Formula & Symmetry & Functional & Remark & Result \\
\hline
CaNi(SO4)2 & C2/m & r²SCAN+U & - & elastic stiffness constant C44 63.1 GPa; elastic stiffness constant C55 41.8 GPa; elastic stiffness constant C66 32.2 GPa; elastic stiffness constant C15 -18.1 GPa; elastic stiffness constant C25 -5.6 GPa; elastic stiffness constant C35 -1.9 GPa \\
FeAlO3 & Pna21 & r²SCAN+U & - & elastic stiffness constant C44 92.5 GPa; elastic stiffness constant C55 75.1 GPa; elastic stiffness constant C66 110 GPa \\
Ni6GeAs & P4/mmm & DFT (r2SCAN) & - & elastic stiffness constant C11 329 GPa; elastic stiffness constant C12 139 GPa; elastic stiffness constant C13 162 GPa; elastic stiffness constant C33 305 GPa; elastic stiffness constant C44 98.5 GPa; elastic stiffness constant C66 71.1 GPa \\
IO2 & P21/c & r²SCAN+rVV10 & - & elastic stiffness constant C44 28.7 GPa; elastic stiffness constant C55 22.0 GPa; elastic stiffness constant C66 22.9 GPa; elastic stiffness constant C15 6.6 GPa; elastic stiffness constant C25 -2.2 GPa; elastic stiffness constant C35 -10.2 GPa \\
BiP4O12 & C2/c & DFT (r2SCAN) & - & elastic stiffness constant C44 24.1 GPa; elastic stiffness constant C55 37.7 GPa; elastic stiffness constant C66 35.9 GPa; elastic stiffness constant C15 12.2 GPa; elastic stiffness constant C25 -6.7 GPa; elastic stiffness constant C35 11.5 GPa \\
cesium europium bromide CsEuBr3 & Pnma & r²SCAN+rVV10 & - & elastic stiffness constant C44 7.2 GPa; elastic stiffness constant C55 13.3 GPa; elastic stiffness constant C66 8.3 GPa \\
neodymium osmium oxide Nd4Os6O19 & I23 & DFT (r2SCAN) & - & elastic stiffness constant C11 283 GPa; elastic stiffness constant C12 39.3 GPa; elastic stiffness constant C44 36.6 GPa \\
calcium yttrium fluoride CaY2F8 & C2/m & DFT (r2SCAN) & elastically unstable & elastic stiffness constant C44 10.4 GPa; elastic stiffness constant C55 36.4 GPa; elastic stiffness constant C66 -12.4 GPa; elastic stiffness constant C15 -1.2 GPa; elastic stiffness constant C25 -1.0 GPa; elastic stiffness constant C35 -12.4 GPa \\
SrLa2Ru intermetallic & P-3m1 & DFT (r2SCAN) & - & elastic stiffness constant C11 53.0 GPa; elastic stiffness constant C12 20.0 GPa; elastic stiffness constant C13 13.6 GPa; elastic stiffness constant C33 24.9 GPa; elastic stiffness constant C44 8.3 GPa; elastic stiffness constant C14 -6.0 GPa \\
mercury tin selenide Hg2SnSe4 & I-4 & r²SCAN+rVV10 & - & elastic stiffness constant C16 1.8 GPa \\
BaSr2Mg2 intermetallic & P4/mbm & DFT (r2SCAN) & - & elastic stiffness constant C11 25.8 GPa; elastic stiffness constant C12 8.3 GPa; elastic stiffness constant C13 14.4 GPa; elastic stiffness constant C33 18.2 GPa; elastic stiffness constant C44 13.4 GPa; elastic stiffness constant C66 8.5 GPa \\
CrW3(PO4)6 & P1 & r²SCAN+U & - & elastic stiffness constant C44 59.5 GPa; elastic stiffness constant C55 55.0 GPa; elastic stiffness constant C66 51.1 GPa; elastic stiffness constant C14 -13.7 GPa; elastic stiffness constant C15 10.5 GPa; elastic stiffness constant C16 -0.7 GPa \\
C7H15ClN2O4 & P1 & r²SCAN+rVV10 & - & elastic stiffness constant C24 -1.0 GPa; elastic stiffness constant C25 -1.5 GPa; elastic stiffness constant C26 -0.1 GPa; elastic stiffness constant C34 -5.4 GPa; elastic stiffness constant C35 0.9 GPa; elastic stiffness constant C36 -1.3 GPa \\
YSc5 intermetallic & Cm & DFT (r2SCAN) & - & elastic stiffness constant C11 103 GPa; elastic stiffness constant C12 24.9 GPa; elastic stiffness constant C13 28.8 GPa; elastic stiffness constant C22 99.1 GPa; elastic stiffness constant C23 35.9 GPa; elastic stiffness constant C33 96.4 GPa \\
magnesium tin fluoride MgSnF4 & Cmc21 & DFT (r2SCAN) & - & elastic stiffness constant C11 110 GPa; elastic stiffness constant C12 21.6 GPa; elastic stiffness constant C13 26.6 GPa; elastic stiffness constant C22 93.0 GPa; elastic stiffness constant C23 23.4 GPa; elastic stiffness constant C33 59.2 GPa \\
SrMg2Au2Zn2 intermetallic & R-3m & DFT (r2SCAN) & - & elastic stiffness constant C11 123 GPa; elastic stiffness constant C12 60.2 GPa; elastic stiffness constant C13 30.9 GPa; elastic stiffness constant C33 72.3 GPa; elastic stiffness constant C44 15.7 GPa; elastic stiffness constant C14 1.4 GPa \\
Sc8CuAg2 intermetallic & C2/m & DFT (r2SCAN) & - & elastic stiffness constant C46 1.7 GPa \\
Ba2Zn2Ga intermetallic & C2/m & DFT (r2SCAN) & - & elastic stiffness constant C46 0.2 GPa \\
platinum silicide PtSi & P63/mmc & DFT (r2SCAN) & - & elastic stiffness constant C11 253 GPa; elastic stiffness constant C12 187 GPa; elastic stiffness constant C13 112 GPa; elastic stiffness constant C33 472 GPa; elastic stiffness constant C44 73.5 GPa \\
Pt2NbAl & P63/mmc & DFT (r2SCAN) & - & elastic stiffness constant C11 344 GPa; elastic stiffness constant C12 173 GPa; elastic stiffness constant C13 136 GPa; elastic stiffness constant C33 410 GPa; elastic stiffness constant C44 49.2 GPa \\
nickel aluminum tungsten oxide NiAlW2O8 & P1 & r²SCAN+U & - & elastic stiffness constant C44 86.5 GPa; elastic stiffness constant C55 121 GPa; elastic stiffness constant C66 104 GPa; elastic stiffness constant C14 6.2 GPa; elastic stiffness constant C15 14.1 GPa; elastic stiffness constant C16 11.4 GPa \\
rock-salt RuH & - & DFT (r2SCAN) & - & elastic stiffness constant C11 526 GPa; elastic stiffness constant C12 183 GPa; elastic stiffness constant C44 183 GPa \\
barium bismuth oxide Ba8Bi4O17 & P1 & DFT (r2SCAN) & - & elastic stiffness constant C45 -2.5 GPa; elastic stiffness constant C46 3.4 GPa; elastic stiffness constant C56 0.6 GPa \\
Hf2Al3Si2 & C2/m & DFT (r2SCAN) & - & elastic stiffness constant C44 89.8 GPa; elastic stiffness constant C55 67.3 GPa; elastic stiffness constant C66 73.8 GPa; elastic stiffness constant C15 -23.4 GPa; elastic stiffness constant C25 19.8 GPa; elastic stiffness constant C35 -10.0 GPa \\